DFT results

Calculations on AgSc3O (space group I4/mcm) with DFT (r2SCAN) yield a small-sphere absorption in water over the 400–700 nm range of 18 μm²/μm³ and a small-sphere absorption in water over the 700–1350 nm range of 5.9 μm²/μm³.
Calculations on LaP5O14 (space group Pmna) with DFT (r2SCAN) yield an avg. Bader charge (La) of 2.43 e, an avg. Bader charge (P) of 3.88 e and an avg. Bader charge (O) of -1.56 e.
Calculations on RbLiSO3·2H2O (space group Cm) with DFT (r2SCAN) yield an average volume per atom of 11.9 Å³ per atom.
With DFT (r2SCAN), we obtain for CoCuOS (space group P21/m) an average volume per atom of 14.5 Å³ per atom.
Calculations on SnPb2GeS5 (space group Cmc21) with r2SCAN+rVV10 yield an electronic DOS at the Fermi energy of 0.039 per eV per atom.
With DFT (r2SCAN), we obtain for HfNiLa2S5 (space group Cmc21) an absolute value of the nuclear quadrupole coupling constant of hafnium of 1301 MHz and a highest pure quadrupole resonance frequency of hafnium of 262 MHz.
Calculations on BiCuOTe (bismuth copper oxytelluride) (space group P4/nmm) with DFT (r2SCAN) yield an elastic stiffness C11 of 139 GPa, an elastic stiffness C12 of 48.3 GPa, an elastic stiffness C13 of 52.4 GPa, an elastic stiffness C33 of 101 GPa and an elastic stiffness C66 of 34.1 GPa.
Calculations on Pt2AlO6 (space group Pnnm) with DFT (r2SCAN) yield a Fermi-level density of states g(EF) in the presence of SOC of 0.45 per eV per atom and an atomisation energy per atom including spin-orbit effects of 4.74 eV per atom.
With r2SCAN+rVV10, we obtain for TiBa2S4 (space group P21/c) a calculated bandgap of 2.48 eV.
With DFT (r2SCAN), we obtain for Ga3Y10Si3 (space group P-62m) an average Bader volume per Y atom of 19.5 Å^3, an average Bader volume per Ga atom of 35.5 Å^3 and an average Bader volume per Si atom of 35.9 Å^3.
Calculations on K4NaZn3F12 (space group Im-3m) with DFT (r2SCAN) yield a local magnetic moment on Zn of 0.13 μ_B.
Calculations on Al6SrBa4 (space group P-6m2) with DFT (r2SCAN) yield a PDOS(EF) of barium 5d orbitals per eV per atom of Ba of 0.62, a PDOS(EF) of strontium 4d orbitals per eV per atom of Sr of 0.84 and a PDOS(EF) of aluminum 3p orbitals per eV per atom of Al of 0.74.
Calculations on ordered Cs0.25Rb0.25Na0.5I (space group P2/m) with r2SCAN+rVV10 yield an average Bader volume per Cs atom of 39.9 Å^3, an average Bader volume per Rb atom of 30.8 Å^3, an average Bader volume per Na atom of 10.8 Å^3 and an average Bader volume per I atom of 59.7 Å^3.
Calculations on MnAu8Al2 (space group P-1) with DFT (r2SCAN) yield a per-atom electron population of the occupied Mn(3d) states of 5.4, an EF-referenced center of mass of the occupied Mn 3d partial DOS of -3.66 eV, a per-atom electron population of the occupied Au(5d) states of 9.7, an EF-referenced center of mass of the occupied Au 5d partial DOS of -4.92 eV, a per-atom electron population of the occupied Al(3p) states of 2.5 and an EF-referenced center of mass of the occupied Al 3p partial DOS of -4.39 eV.
Calculations on Zr2BiBa3O9 (space group P-3m1) with DFT (r2SCAN) yield an electronic DOS at the Fermi energy of 0.026 per eV per atom.
With r2SCAN+rVV10, we obtain for Y5La3Se8 (space group R-3m) a per-atom electron population of the occupied La(5d) states of 2.2, a per-atom electron population of the occupied La(4f) states of 0.2, an EF-referenced center of mass of the occupied La 4f partial DOS of -2.25 eV, a per-atom electron population of the occupied Y(4d) states of 2.1, a per-atom electron population of the occupied Se(4p) states of 4.5 and an EF-referenced center of mass of the occupied Se 4p partial DOS of -4.97 eV.